## MnNiAs (F-43m), (110) surface, 6.0 Å film
PBE results
DOS within ~0.2 eV of EF: 0.472 states/eV per atom
spin polarization near the Fermi level: 35.50 %
largest single-site spin moment (m_max): 3.647 Bohr magnetons

## tetragonal Sr₂HfZrO₆ (I4/m, No. 87), (100) surface, slab thickness = 8.6 Å
optB88-vdW results
remark: doubtful: it includes the strain energy of another functional's geometry
specific surface energy: 1.50 J/m²

## hcp Pd (P63/mmc), (0001) surface, 9.1 Å film
PET-OMat-S (machine-learned potential) results
specific surface energy: 1.20 J/m²
observed: Pd (fcc, Fm-3m): mean surface energy 2.1 J/m²

## W₃SeS₅, 2D form
PBE results
remark: doubtful: it includes the strain energy of another functional's geometry
alloy formation energy referenced to the corresponding WSe₂ and WS₂ sheets: -0.057 meV/atom

## zinc-blende gallium arsenide, (110) surface, slab thickness = 18.3 Å
bond-order (force field) results
specific surface energy: 1.09 J/m²
observed: surface energy 0.73 J/m² (single crystal, (110) face, indentation bend fracture)

## monoclinic Pb₅S₄Te (C2/m, No. 12), V_Pb⁰ (site 2 of 3), 30-atom supercell
PBE results
total spin moment per cell: 0.001 Bohr magnetons
largest single-site spin moment (m_max): 0.000 Bohr magnetons

## rhombohedral MgZn₄S₅ (R3m, No. 160), (112̄0) surface, slab thickness = 3.9 Å
HSEsol results
theoretical E_gap: 4.15 eV

## hexagonal NbWSe₄ (P6̄m2, No. 187), Nb_W⁰, 24-atom supercell
r²SCAN+rVV10 results
mean radial displacement of the defect's first coordination shell (positive outward): 0.034 Å
greatest distance moved by any host atom: 0.034 Å

## tetragonal In₄NP₂Sb (P4̄m2, No. 115), As_P, substituted fraction x = 1/8
WC results
remark: doubtful: it includes the strain energy of another functional's geometry
substitution energy E_sub: 0.03 eV

## rhombohedral MgCd₃SSe₃ (R3m, No. 160)
SevenNet-l3i5 (machine-learned potential) results
remark: without LO-TO splitting
highest phonon wavenumber at q = 0 (without LO–TO splitting): 280 1/cm

## rhombohedral alumina (R3m, No. 160), (112̄0) surface, slab thickness = 6.0 Å
AM05 results
remark: doubtful: it includes the strain energy of another functional's geometry
specific surface energy: 1.44 J/m²
observed: Al2O3 (phase not stated): mean surface energy 0.905 J/m² (face)

## tetragonal HfCo₂Si (P4/mmm, No. 123), (110) surface, slab thickness = 3.9 Å
PBEsol results
specific surface energy: 1.93 J/m²

## hexagonal close-packed rhodium, (101̄1) surface, slab thickness = 8.2 Å
PBEsol results
⟨dNN⟩: 2.627 Å
distance between the top and bottom atomic planes of the slab: 6.357 Å
min. internuclear distance: 2.618 Å

## trigonal BeZn₂S₃ (P3m1, No. 156), (112̄0) surface, slab thickness = 3.7 Å
r2SCAN results
ionization potential: 6.64 eV

## cobalt aluminide, (110)-oriented film, slab thickness of about 10 Å
PBE results
E_vac − EF: 4.95 eV

## monoclinic Ta₂Si₃C₅ (Cm, No. 8), N_C (site 2 of 5), substituted fraction x = 1/15
PBE results
substitution energy E_sub: -1.23 eV